Simulation summary

[LDA] TiReS3Se (P3m1) (remark: doubtful): electronic DOS in a window of about ±0.4 eV centered on the Fermi energy = 0.568 states/eV per atom
[PBEsol] SnSSe, sheet, -2% biaxial strain in its plane: minimum optical phonon frequency ω_min at the Γ point (imaginary modes negative) = 135.3 cm⁻¹
[HSE06] V2SbTe2 (P63/mmc): computed band gap E_g = 0.00 eV
[rVV10] PbSeO3 (No. 11): smallest first-neighbour distance of selenium = 1.728 Å, distance from Se to its farthest first-shell neighbor = 1.752 Å